{"formula": "C_Ge at the a-Ti0.50(Si,Ge)0.50/Si0.5Ge0.5 contact (plane 2, site 5, 3 Ge + 1 Si neighbours, wide sample 9)", "xc": "a tunnelling model on r²SCAN (VASP, relaxed)", "log10 of the specific contact resistivity in Ω·cm²": -8.76}
{"formula": "a-Ti0.50Si0.50/Si contact sample 1 with interstitial P in the film (site 2, neighbors: 1 Ti, 4 Si)", "xc": "a tunnelling model on HSE06 with spin–orbit coupling", "log10 of the specific contact resistivity in Ω·cm²": -9.15}
{"formula": "arsenic dopant replacing germanium at site 2 of atomic plane 1 (coordinated by 2 Ge and 2 Si) at the interface between Si0.5Ge0.5 and amorphous Ti0.50(Si,Ge)0.50, sample 7", "xc": "a tunnelling model on HSE06 with spin–orbit coupling", "log10 of the specific contact resistivity in Ω·cm²": -9.29}
{"formula": "aluminum dopant replacing silicon at film site 5, next to 6 Ti and 2 Si atoms, in sample 6 of an amorphous Ti0.50Si0.50 contact to silicon", "xc": "a tunnelling model on HSE06 with spin–orbit coupling", "log10 of the specific contact resistivity in Ω·cm²": -8.29}
{"formula": "Si/amorphous Co0.50Si0.50 interface (sample 2) with S in place of Si at site 4 of layer 2 (neighboring atoms: 1 Co and 4 Si)", "xc": "a tunnelling model on r²SCAN (VASP, relaxed)", "log10 of the specific contact resistivity in Ω·cm²": -9.36}
{"formula": "gallium dopant replacing silicon at film site 7, next to 7 Ti and 3 Si atoms, in sample 6 of an amorphous Ti0.50Si0.50 contact to silicon", "xc": "a tunnelling model on HSE06 with spin–orbit coupling", "log10 of the specific contact resistivity in Ω·cm²": -8.23}
{"formula": "boron dopant replacing silicon at site 8 of atomic plane 4 (coordinated by 4 Si) at the interface between silicon and amorphous Ti0.50Si0.50, wide sample 7", "xc": "a tunnelling model on HSE06 with spin–orbit coupling", "log10 of the specific contact resistivity in Ω·cm²": -9.07}
{"formula": "arsenic dopant replacing silicon at film site 8, next to 7 Ti and 1 Si atoms, in sample 1 of an amorphous Ti0.50Si0.50 contact to silicon", "xc": "a tunnelling model on HSE06 with spin–orbit coupling", "log10 of the specific contact resistivity in Ω·cm²": -9.26}